Task: estimate the r2SCAN with semicore states result for an O atom (bonded to 1 In, 1 Ga and 1 Zn at 1.83 to 2.14 Å) in low-density non-crystalline InGaZnO4 (mass density 4.75 g/cm³) (defect-free, melt-quenched sample 4) (remark: such values missed their lab check; a learned potential made the glass).
Answer: quadrupole coupling C_Q of ¹⁷O 5.04 MHz